formula	system	method	remark	stable charge with the Fermi level at the VBM of amorphous InGa3Zn2O8 [e]	stable charge with the Fermi level at the CBM of amorphous InGa3Zn2O8 [e]
oxygen interstitial close to the amorphous Al2O3/amorphous InGa3Zn2O8 interface	within amorphous InGa3Zn2O8, 6.9 Å off interface 2, attached to 2 O in charge state q = +2, to 1 Ga and 2 In in charge state q = -2	r²SCAN	one site in one model; shallow levels aren't counted; includes a wider rearrangement of the stack; the defect moves or rebonds away from this site; its depth differs with its charge	2	-2